Calculated properties

## Pd (Fm-3m)
rVV10 results
DOS within ~0.2 eV of E_F: 2.159 states/eV per atom
average v_F: 2.828 10⁵ m/s

## hcp caesium
r2SCAN+D3(BJ) results
DOS within ~0.2 eV of E_F: 1.173 states/eV per atom
average v_F: 5.444 10⁵ m/s